First-principles data

## Be(SCN)2 (space group P-4m2)
r2SCAN+rVV10 results
calculated E$_{gap}$: 1.68 eV

## F$_{2}$GeLu$_{2}$Ni (space group P3m1, no. 156)
HSE06 results
calculated E$_{gap}$: 0.00 eV